Computed values

compound	case	functional	remark	result
amorphous InGaZnO4 (cooled at 270 K/ps)	O atom (bonded to 1 In, 1 Ga and 1 Zn; 2.61 Å from the defect) at interstitial H (charge -1; as H on metal; nearest metals Ga at 1.7 Å, Zn at 1.8 Å, Zn at 2.6 Å, In at 3.0 Å and Ga at 3.1 Å)	HSE06 on r2SCAN geometries	such values missed their lab check; a learned potential made the glass; usually not the lowest form at this charge	¹⁷O QCC (C_Q) 5.41 MHz
amorphous In-Ga-Zn oxide (In:Ga:Zn = 2:1:1)	O atom (bonded to 3 Ga; 3.35 Å from the defect) at an O vacancy (charge 0; the missing O was bonded to 2 In, 1 Ga and 1 Zn; nearest metals Ga at 1.7 Å, In at 2.0 Å, In at 2.2 Å, Zn at 2.2 Å and Zn at 3.1 Å)	HSE06 on r2SCAN geometries	such values missed their lab check; a learned potential made the glass; it may ionize in a larger cell	¹⁷O QCC (C_Q) 4.58 MHz
amorphous In2O3	O atom (bonded to 4 In at 2.14 to 2.31 Å), defect-free, quenched sample 3	r2SCAN meta-GGA	such values missed their lab check; a learned potential made the glass	¹⁷O QCC (C_Q) 5.52 MHz; EFG tensor asymmetry 0.29
amorphous indium gallium oxide with an atomic In:Ga ratio of 1:1	O atom (bonded to 3 In and 1 Ga at 2.12 to 2.27 Å), pristine, quenched model 2	r2SCAN meta-GGA	such values missed their lab check; a learned potential made the glass	¹⁷O QCC (C_Q) -2.42 MHz; EFG tensor asymmetry 0.86